We ran ωB97X-D3(BJ) on the gas-phase protolysis Ni(tmeda)Cl2 + (CH3)2NNH2 → Ni(CH3N(CH3)NH)(tmeda)Cl + HCl (tmeda: tetramethylethylenediamine) and found that its length of the newly formed H–Cl bond in the second product is 1.28 angstrom and its BO_Mayer(H–Cl) of the new bond in product 2 is 0.99.
We ran ωB97X-D3(BJ) on the product complex of the gas-phase protolysis CuCl + HBr → CuBr + HCl (singlet) and found that its H–Cl separation for the bond created by the reaction is 1.29 angstrom and its Mayer bond index of the H-Cl bond that the reaction creates is 0.95.
When the pre-reaction complex of the gas-phase protolysis RuCl₂(CO)₃ + CH₃OH → Ru(CH₃O)Cl(CO)₃ + HCl (S = 0) is calculated with ωB97X-D3(BJ), the H–Cl separation for the bond created by the reaction is 2.34 angstrom and the Mayer bond index of the H-Cl bond that the reaction creates is 0.08.
We ran ωB97X-D3(BJ) on the pre-reactive complex in the gas-phase reaction of RhCl(CO)₂ with CH₃C(O)OH forming Rh(CH₃C(O)O)(CO)₂ and HCl (S = 0) and found that its H–Cl separation for the bond created by the reaction is 1.94 angstrom and its Mayer bond index of the H-Cl bond that the reaction creates is 0.21.